1. orthorhombic Pt-Al compound Pt5Al [Cmmm]: PBEsol lowest optical phonon at the zone centre (negative if imaginary) 90.73 cm⁻¹
2. Ni2CuAl4 [C2/m]: PBEsol lowest optical phonon at the zone centre (negative if imaginary) 128.3 cm⁻¹
3. orthorhombic Mn-Pt-Cu compound MnPt4Cu3 [Pmmm]: PBEsol lowest optical phonon at the zone centre (negative if imaginary) 88.80 cm⁻¹
4. beta′-CuZn, (111) plane strained biaxially by -1.5%: PBEsol lowest optical phonon at the zone centre (negative if imaginary) 203.8 cm⁻¹
5. orthorhombic Ir2BC3 [Fmm2]: r²SCAN (remark: doubtful: the cell isn't fully relaxed) lowest optical phonon at the zone centre (negative if imaginary) -126.9 cm⁻¹
6. triclinic C10H4Cl5NO2S [P-1], uniaxially strained by -3% along [001]: HSE06+D3(BJ) lowest optical phonon at the zone centre (negative if imaginary) 30.51 cm⁻¹
7. monoclinic ordered Hf0.25Ti0.75Al2 [Cm]: PET-OMat-S (machine-learned potential) lowest optical phonon at the zone centre (negative if imaginary) 115.1 cm⁻¹
8. monoclinic Mg-Ag-Au-Cu compound Mg2AgAu3Cu10 [Cm]: PET-MAD-S 1.6 (machine-learned potential) lowest optical phonon at the zone centre (negative if imaginary) 16.05 cm⁻¹
9. tetragonal MgAgP (magnesium silver phosphide) [P4/nmm]: PET-OMat-S (machine-learned potential) lowest optical phonon at the zone centre (negative if imaginary) 58.85 cm⁻¹
10. orthorhombic LiUFe4Sb4 (lithium uranium iron antimonide) [Cmmm]: PBEsol lowest optical phonon at the zone centre (negative if imaginary) 72.04 cm⁻¹
11. monoclinic Hg5ZnS2Te4 [Cm]: Stillinger-Weber (force field) lowest optical phonon at the zone centre (negative if imaginary) 30.82 cm⁻¹
12. monoclinic Cs2BaZn2S4 (cesium barium zinc sulfide) [C2/m]: SevenNet-0+D3(BJ) (machine-learned potential) lowest optical phonon at the zone centre (negative if imaginary) 42.30 cm⁻¹